DFT results

Q: What does HSE06 give for Ag3POTe3 [Cm]?
A: The crystallographic density D<sub>x</sub> is 5.645 g/cm^3, the average nearest-neighbor distance is 2.282 angstrom, the lattice parameter along the a axis is 9.549 angstrom, the lattice constant b is 8.555 angstrom, the lattice constant c is 7.054 angstrom and the β (conventional cell) is 129.7 degrees.